Simulation summary

According to r2SCAN meta-GGA, Sc4Au2ZnAl (R-3m, #166) has a density of 7.191 g/cm³, a mean distance to the nearest neighbour of 2.882 Å, a lattice constant a of 4.774 Å, a lattice constant c of 23.38 Å and a mean distance from Au to its 14 nearest neighbours of 3.119 Å.